DFT results

Crystal & Symmetry & Case & Theory & Remark & Result \\
\hline
bulk crystalline MgCl$_2$ & R-3m & etch reaction MgCl2(s) + Hacnac(g) → MgCl(acnac)(g) + HCl(g) (acnac = 4-iminopent-2-en-2-olate) & rev-vdW-DF2//r²SCAN+rVV10 & only r2SCAN+rVV10 has a lab check's verdict & overall reaction energy, normalized per atom removed 2.00 eV \\
polar o-phase of Hf$_{0.75}$Zr$_{0.25}$O$_2$ (Pca2₁) & - & stress-free, one quasi-random Hf24Zr8O64 cell, uniform polarization reversal with the polar and spacer layers swapping roles & DFT-PBEsol & not checked against measurements & P$_s$ = ΔP/2 along the c axis 54.4 μC cm⁻² \\
deprotonation of [Co(H$_2$PO$_4$)(H$_2$O)$_5$]²⁺ in water to give [Co(HPO$_4$)(H$_2$O)$_5$]⁺ and H⁺ & - & ligand, in any protonation state: phosphate & r²SCAN-D4/SMD//B3LYP-D4 with no outer waters and a literature proton hydration energy & the same calculation in ωB97M-V/SMD missed its lab check; the method's mean absolute error on like measurements is 4.0 log units & pKa value at 25 °C -2.8 \\
MgO & Fm-3m & Mg recoil, bonded to 6 O, 184-atom cell at 0 K, kicked along [-0.1 0.11 -1], 8° from pointing at a bonded neighbour, on a line that passes 0.3 Å from the O atom 2.1 Å ahead, one trajectory after a recoil of 97.2 eV & r²SCAN molecular dynamics & - & excess potential energy over the defect-free crystal at t = 384.77 fs 30.47 eV \\
La_Hf in the TiN(001)–m-HfO$_2$(010)–TiN(001) capacitor stack & - & 4.5 Å from the electrode's outer plane at interface 1, in the monoclinic HfO2, at a site bonded to 6 O, 9.4×10¹³ per cm² & LAK & one site in one model; the defect moves or rebonds away from this site & defect charge state q at the Fermi level of the electrode -1 e; number of electrons the electrode gains from the defect, from Bader analysis -0.53; Bader partial charge of La 2.23 e \\
amorphous In-Ga-Zn oxide (In:Ga:Zn = 1:1:4) & - & Zn atom (bonded to 4 O; 2.73 Å from the defect) at interstitial H (charge +1; as a hydroxyl; nearest metals Zn at 2.4 Å, Ga at 2.5 Å, Zn at 2.7 Å, Zn at 2.7 Å and Zn at 2.7 Å) & LAK on r²SCAN geometries & such values missed their lab check; a learned potential made the glass; includes a lasting rearrangement of the glass & ⁶⁷Zn quadrupolar coupling constant C_Q 27.4 MHz \\
non-crystalline InGaZnO$_4$ formed by cooling at 270 kelvin per picosecond & - & Zn atom (bonded to 4 O; to 3 O without the defect; 3.89 Å from the defect) at interstitial H (charge -1; as H on metal; nearest metals Ga at 1.6 Å, Ga at 2.0 Å, In at 2.6 Å, Zn at 3.5 Å and Zn at 3.5 Å) & HSE06 on r²SCAN geometries & such values missed their lab check; a learned potential made the glass; usually not the lowest form at this charge; the sign means little, as η is near 1 & ⁶⁷Zn quadrupolar coupling constant C_Q 30.2 MHz \\
amorphous Al$_2$O$_3$ surface bearing 7.2 OH groups per nm² & - & reaction Ru(cymene)(chd) → Ru(cymene)* + chd (Ru(cymene)(chd) = (1,3-cyclohexadiene)(p-cymene)ruthenium), 1.11 nm² cell & r²SCAN+rVV10 & this method missed its lab check on barriers; a lower path may exist; crowded by its periodic images; one patch of a glass that a learned potential made; the products lie above the transition state; the saddle may be that of another motion; the slab has a lower form & transition-state level, with the zero of energy at the separated reactants 0.16 eV \\
β-Si$_3$N$_4$(0001) with NH$_2$ and NH coverages of 6.0 and 6.0 nm⁻² & - & band of the wag of NH2 bonded to Hf and Si (mixed with the twist of NH2 bonded to Hf and Si; the highest in wavenumber of 3 such; one mode per cell) at the reacting site before the step N-HfCl3* + NH3 → N-HfCl2(NH2)* + HCl (earlier: HfCl4 binds at N-H and loses Cl as HCl), 1.5 nm² cell & r²SCAN+rVV10 & not checked against measurements & out-of-plane IR intensity per cell 35 km/mol \\
c-HfO$_2$ (100) slab in vacuum (Fm-3m, 6 cation layers) & - & bare, held to its symmetry & one-shot HSE06 on r²SCAN+rVV10 orbitals and geometries & this method missed its lab check; keeps its phase only while its symmetry is held; the k-mesh can miss a band edge & IP (bulk VBM, average of both sides) 8.82 eV \\
the gas-phase dissociative ionization e⁻ + AlCl(NH3) → Al(NH3)⁺ + Cl + 2 e⁻ & - & - & ωB97M-V//ωB97X-D3(BJ) & not checked against measurements & thermochemical reaction threshold ΔE(0 K) 9.98 eV \\
slab model of the orthorhombic Pca21 Hf$_{0.5}$Zr$_{0.5}$O$_2$ (011) surface (free-standing, 8 cation layers) & - & polar axis c, Hf and Zr in alternate planes, with 1 × (O replaced by N on the positive face and O replaced by F on the negative face) per 37 Å² cell & HSE06 on r²SCAN+rVV10 geometries & not checked against measurements & γ$_{surf}$ (mean of both faces, relative to the crystal and free HF and NH3 and H2O at 0 K) 1.64 J/m^2; energy relative to the bulk monoclinic (P21/c) phase and free HF and NH3 and H2O at 0 K 545.1 meV per cation; energy of the parent bulk crystal relative to the bulk monoclinic (P21/c) phase 66.5 meV per cation; vacuum level step across the film (positive-polarization side minus negative-polarization side) -0.13 eV \\
non-crystalline In–Ga–Zn oxide with [In]:[Ga]:[Zn] = 2:1:1 & - & O atom (bonded to 3 In and 1 Ga; 3.62 Å from the defect) at an O vacancy holding one H (charge -1; as H on metal; the missing O was bonded to 2 In and 1 Ga; nearest metals Ga at 1.5 Å, In at 1.7 Å, In at 2.3 Å, Ga at 3.8 Å and In at 3.9 Å) & DFT-r2SCAN & not checked against measurements; a learned potential made the glass; metals trap two of the electrons, and in HSE06 such forms are almost never as stable as charge +1; without the cell's charged background, about 0.2 eV higher per unit of positive charge; with the core hole its sign may differ & initial-state O 1s core-level shift (CLS) from the mean O binding energy in the defect-free film -0.41 eV; initial-state chemical shift of the O 1s XPS binding energy from the same atom's defect-free value -0.05 eV \\
the gas-phase dissociative ionization e⁻ + GeMe3(Me-amd) → GeMe3⁺ + Me-amd + 2 e⁻ & - & Me-amd: N,N'-dimethylacetamidinato & B2GP-PLYP-D3(BJ)//ωB97X-D3(BJ) & not checked against measurements & thermochemical reaction threshold ΔE(0 K) 9.80 eV \\
P substitutional at the S site of freestanding single-layer 1T-SnS$_2$ & - & - & DFT-HSE06 & a lower bound, as the guest's own compounds aren't counted; not checked against measurements & formation energy of the defect in its neutral state, Sn-rich, with P from black P 1.67 eV; formation energy of the defect in its neutral state, S-rich, with P from black P 2.35 eV \\
O/Cu(111) with 13.7 O atoms nm⁻² adsorbed on the originally clean surface & - & 0.66 nm² cell & r²SCAN+rVV10 & a rebuilt layer, which a real surface needn't reach; from a provisional projection & bond-averaged O–Cu ICOHP for added O with 4-fold Cu coordination and at least one bonded Cu more than 0.6 Å above it -2.28 eV; mean ICOBI bond order of O–Cu bonds for an added O atom bound to 4 Cu with at least one of them over 0.6 Å higher than itself 0.27 \\
free pair of neutral nickel and palladium atoms & - & lowest electronic state found, classical scattering by the repulsive part of the potential, by centre-of-mass energy & scalar-relativistic PBE0 & not checked against measurements & diffusion cross-section Q⁽¹⁾ at E = 100 eV 3.98 Å²; diffusion cross-section Q⁽¹⁾ at E = 300 eV 2.52 Å²; diffusion cross-section Q⁽¹⁾ at E = 1000 eV 1.40 Å²; diffusion cross-section Q⁽¹⁾ at E = 3000 eV 0.768 Å² \\
Si-terminated ZrSi$_2$(021) with one Zr atom 4.3 Å below the surface replaced by Sb & - & axes c < a < b & rev-vdW-DF2 & - & z(Sb) − z(top atoms of clean surface) -4.22 angstrom; off-center displacement of Sb 0.48 angstrom; distance between Sb and the closest Si atom 2.65 angstrom; Bader effective charge of Sb 0.22 e; largest shift in a host atom's position 0.33 angstrom \\
H/Si(001)-(2×1) with ε∥ = +1.5% & - & neutral C atom on Si's site, 2.44 nm² cell & ωB97M-V//r²SCAN+rVV10 & r2SCAN+rVV10 missed its lab check & ΔE$_{seg}$ (L9 → L1, surface layer), <0 favourable -0.95 eV; energy of the atom in the second layer relative to the ninth layer -0.44 eV; segregation energy from layer 9 to layer 3 (between dimer rows), negative if favorable 0.54 eV; segregation energy from the ninth to the fourth atomic layer (between the dimer rows), negative if favourable 0.32 eV; segregation energy to the 4th atomic layer from the 9th, under a dimer row (negative = energetically favored) -0.48 eV; segregation energy to the 6th atomic layer from the 9th (negative = energetically favored) -0.03 eV \\
trivalent Si center back-bonded to two Si atoms and one O atom near the interface of Si(001)/SiO$_2$/HfO$_2$ & - & 0.6 Å into the Si from interface 1, the upper (001) face of Si against SiO2, total charge +1, reaction: Si-H + H on an anion → bare Si + H2 & DFT-r2SCAN & one path at one site in one model; the same calculation in HSE06 missed its lab check & forward barrier height 0.21 eV; activation energy of the reverse reaction 0.24 eV; reaction energy ΔE$_r$ (E$_{FS}$ − E$_{IS}$) -0.03 eV \\
HfSiO4 & I41/amd & F on O's site next to a vacancy of Hf, in its lowest form at each charge & DFT-HSE06 & not checked against measurements & change in defect formation energy at -1.5% volumetric strain under hydrostatic deformation, charge state -3, Fermi level at the VBM 200 meV; change in defect formation energy at +1.5% volumetric strain under hydrostatic deformation, charge state -3, Fermi level at the VBM -245 meV; ΔE$_{form}$ (-2% biaxial strain, (001) plane, q = -3, E$_F$ at VBM) 110 meV; ΔE$_{form}$ (+2% biaxial strain, (001) plane, q = -3, E$_F$ at VBM) -384 meV; E$_{form}$(ε = -1%) − E$_{form}$(ε = 0), uniaxial σ ∥ [100], q = -3, E$_F$ = E$_V$, lowest-energy orientation 32 meV; E$_{form}$(ε = +1%) − E$_{form}$(ε = 0), uniaxial σ ∥ [100], q = -3, E$_F$ = E$_V$, lowest-energy orientation -88 meV \\
gaseous [GeCl2]2 & - & - & PBE0-D3(BJ) & - & electric dipole moment 1.14 D; HOMO level -7.93 eV; computed ε$_{LUMO}$ − ε$_{HOMO}$ 5.69 eV; zero-point correction 14.1 kJ mol⁻¹; standard absolute molar entropy, 298 K 428 J/(mol K); harmonic frequency of the mode with the highest IR intensity 247 1/cm \\
an O vacancy holding two H in amorphous In-Ga-Zn oxide (In:Ga:Zn = 3:1:1) & - & - & DD-PBE0 & a learned potential made the glass; not checked against measurements; a larger cell would probably lower r2SCAN's barrier at most sites & site-to-site spread (1σ) in the lowest elementary-step reaction barrier from two metal-coordinated H to H$_2$ at charge 0 0.22 eV \\
gaseous NHBr2 & - & - & PBE0-D3(BJ) & - & electric dipole moment 1.16 D; HOMO level -7.58 eV; computed ε$_{LUMO}$ − ε$_{HOMO}$ 4.94 eV; zero-point correction 42.3 kJ mol⁻¹; standard absolute molar entropy, 298 K 298 J/(mol K); harmonic frequency of the mode with the highest IR intensity 3498 1/cm \\